At the RPBE level, a (110)-oriented slab of AgSc (about 10 Å thick) shows an electronic density of states near the Fermi level (within about 0.2 eV) of 1.087 states/eV per atom.

According to GGA-PBEsol, the (100) surface of PdNiGe2 (Pmn21) (7.0 Å film) has an electronic density of states near the Fermi level (within about 0.2 eV) of 0.448 states/eV per atom.